Computed values

| compound | symmetry | system | functional | remark | result | experiment |
|---|---|---|---|---|---|---|
| In5P2As2Sb | Cm | -0.8% uniaxial strain along [100] | PBEsol | without LO-TO splitting | highest Γ-point phonon frequency 310 cm⁻¹ | - |
| hexagonal yttrium magnesium boride (YMgB₄) | No. 191 | 1/1 SL | HSE06 | - | K0 155 GPa | - |
| trigonal strontium lead selenide (SrPb₂Se₃) | No. 164 | - | PBEsol | - | lowest zone-center optical phonon frequency (negative if imaginary) 45.30 cm⁻¹ | - |
| monoclinic ordered Mo₀.₇₅W₀.₂₅O₃ | No. 8 | - | PBEsol | - | lowest zone-center optical phonon frequency (negative if imaginary) -32.65 cm⁻¹ | - |
| zinc-blende GaN | F-43m | +2.4% shear strain between [110] and [001] | HSE06 | - | calculated Eg (direct) 2.918 eV | unstrained GaN (zincblende, F-43m): band gap 3.3 eV (0 K, direct) |
| D03 Mg₃Y | - | - | r²SCAN | - | V/N 24.4 Å^3/atom | - |
| orthorhombic intermetallic Ta₂NbWRu₂ | No. 65 | ε = +3% along [001], all other strain components zero | PBEsol | - | DOS near EF (about ±0.2 eV) 0.687 states/eV per atom; total energy per atom referenced to zero strain 15.67 meV atom⁻¹; uniaxial stress (tension positive) 10.33 GPa | - |
| rhombohedral lutetium zinc indium oxide (LuZn₃InO₆) | No. 160 | - | r2SCAN+D3(BJ)-ATM | - | harmonic average of the effective mass of holes over crystal directions 1.165 m_e | - |
| orthorhombic BeZnSeTe | No. 25 | +1.2% [001] uniaxial strain | PBEsol | - | lowest zone-center optical phonon frequency (negative if imaginary) 81.36 cm⁻¹; average κL at 300 K 19.18 W/m·K; direction-averaged lattice contribution to the thermal conductivity at 300 K with every element isotopically pure 20.79 W/m·K | - |
| tetragonal intermetallic MoRh₂Zn | No. 139 | - | r²SCAN | - | mass density 10.88 g/cm3; mean distance to the closest neighbouring atom 2.680 Å; cell parameter a 3.908 Å; unit-cell parameter c 7.335 Å; mean distance between the molybdenum site and the 12 closest atoms 2.708 Å | - |
| tetragonal intermetallic TaMo₂ | No. 123 | - | vdW-DF-C09 | doubtful: it includes the strain energy of another functional's geometry | E_f -0.15 eV per atom | - |
| tetragonal intermetallic Ca₃ZnAg₂ | No. 123 | - | PBEsol | - | DOS near EF (about ±0.2 eV) 0.772 states/eV per atom; polarization-averaged intraband plasma energy 5.869 eV; ωp (basal plane) 5.797 eV; c-axis Drude plasma frequency 6.010 eV; orientationally averaged ρλ figure of merit 9.794 10⁻¹⁶ Ω m²; product of resistivity and electron mean free path in the ab plane 9.997 10⁻¹⁶ Ω m² | - |
| trigonal B₄P₂AsSb | No. 156 | - | r²SCAN | - | lowest zone-center optical phonon frequency (negative if imaginary) 95.85 cm⁻¹ | - |
| rhombohedral potassium lanthanum iron oxide (KLa₂FeO₆) | No. 148 | - | rev-vdW-DF2+U | - | highest spin magnetic moment among all atomic sites 3.021 μB | - |
| monoclinic ordered Sr₀.₇₅Ca₀.₂₅Se₂ | No. 3 | +2.4% [001] uniaxial strain | HSE06 | - | maximum distance from Se to its first-shell neighbors 2.413 Å; mean ε_trans -1.035 % | - |
| tetragonal lanthanum nickel arsenide (LaNiAs) | No. 109 | in the unit cell of LaPtAs | MS-PBEl | - | DOS near EF (about ±0.2 eV) 0.544 states/eV per atom | - |